Simulation summary

[r2SCAN+rVV10] rhombohedral HfTe2 [R-3m]: DOS at the Fermi level = 0.15 per eV per atom
[r2SCAN] tetragonal VRh5In4 [P4/mmm]: DOS at the Fermi level = 0.54 per eV per atom
[r2SCAN] tetragonal Nb3B2 [P4/mbm]: DOS at the Fermi level = 0.27 per eV per atom
[r2SCAN+rVV10] orthorhombic Ba2GaTeSe5 [Cmc21]: DOS at the Fermi level = 0.065 per eV per atom
[r2SCAN] cubic MnNiCuAl [F-43m]: DOS at the Fermi level = 0.43 per eV per atom
[r2SCAN+rVV10] monoclinic BiTi2Se6 [C2/m]: DOS at the Fermi level = 0.36 per eV per atom
[r2SCAN] orthorhombic BaCu5Al2 [Immm]: DOS at the Fermi level = 0.48 per eV per atom
[r2SCAN] tetragonal HfTiN2 [I41/amd]: DOS at the Fermi level = 0.38 per eV per atom